Calculated properties

When Hf3Zr2N5 (space group C2/m) (on the lattice of Hf3Nb2N5) is calculated with r2SCAN meta-GGA, the calculated band gap is 0.00 eV. We ran mTASK on Sr3CaO4 (space group Cmmm, no. 65) and found that its hole mass (harmonic mean over directions) is 1.011 m_e. When LaIrH6 (space group R-3m, no. 166) (in the LaCrH6 lattice) is calculated with DFT (PBEsol), the elastic constant C44 is 43.20 GPa, the Poisson's ratio (Hill average) is 0.236, the longitudinal speed of sound in a polycrystal is 4.243 km/s, the transverse speed of sound in a polycrystal is 2.495 km/s and the elastic Debye temperature is 396.5 K. We ran LAK on hcp aluminium and found that its density of states within about 0.2 eV of the Fermi level is 0.380 states/eV per atom and its mean Fermi velocity is 15.16 10⁵ m/s. When AgCuSe6 (space group C2/m) is calculated with HSE06 hybrid DFT (remark: doubtful: it includes the strain energy of another functional's geometry), the formation energy is 0.03 eV/atom. We ran DFT (PBEsol) on Ga4Si3GeO14 (space group R-3m, no. 166) and found that its formation energy is -2.17 eV/atom. We ran DFT-LDA on Sb4TeSe3Cl4 (space group P3m1) and found that its hole mass (harmonic mean over directions) is 0.489 m_e. When Au4Sc4TeSe7 (space group Pm, no. 6) is calculated with DFT (PBEsol), the density is 6.694 g/cm³, the mean distance to the nearest neighbour is 2.492 Å, the lattice constant a is 7.095 Å, the lattice constant b is 8.285 Å, the lattice constant c is 7.389 Å and the β of the conventional cell is 109.7 °.